DFT results

MgSO3·5H2O in P1, triclinic by r2SCAN+rVV10 => incompressibility 38 GPa
Fe14O24Zn3 in Imm2, orthorhombic by r2SCAN+U => incompressibility 164 GPa
In2S2Te in I41md, tetragonal by r2SCAN+rVV10 => incompressibility 20 GPa
Ca9Sn3O in P4/mmm by r2SCAN => incompressibility 39 GPa